When an aluminum-for-hafnium substitution paired with a scandium-for-hafnium substitution (Al_{Hf}–Sc_{Hf}) in HfO₂ (space group Pca2₁, orthorhombic) (charge -1, spin 1/2, about C1 symmetry, nucleus: O with 1 Al at 1.91 Å, 1 Hf at 2.29 Å and 1 Sc at 2.57 Å, with the most spin) is calculated with r2SCAN on HSE06 geometries (remark: this charge is never the stable one; the electron may be partly the host's own; in a test radical the isotropic part was over 25% off the all-electron value), the isotropic ¹⁷O hyperfine coupling a is -90.6 MHz and the axial ¹⁷O hyperfine coupling b (A∥ = a + 2b) is -109 MHz.